Simulation summary

r2SCAN meta-GGA gives PdPtCuIn (F-43m) a shortest Pd–Cu bond length of 2.71 Å and a shortest Pt–In bond length of 2.71 Å.
r²SCAN+U+rVV10 predicts that monoclinic TlMgTiBr6 (Cc) has a heat of formation of -1.39 eV/atom.